Within r²SCAN, tetragonal ordered Ba0.5Sr0.5Au2O2 (space group I-4m2) is found to have a density of 9.731 g/cm³, a mean distance to the nearest neighbour of 2.131 Å, a lattice constant a of 5.933 Å, a lattice constant c of 10.44 Å, a mean distance from Ba to its 2 nearest neighbours of 2.594 Å and a mean distance from Sr to its 2 nearest neighbours of 2.444 Å.
Within r²SCAN, tetragonal Ta5Pt2 (space group I4/mmm) is found to have a density of 17.76 g/cm³, a mean distance to the nearest neighbour of 2.759 Å, a lattice constant a of 3.353 Å, a lattice constant c of 21.54 Å and a mean distance from the Pt site to its 14 nearest neighbours of 2.976 Å.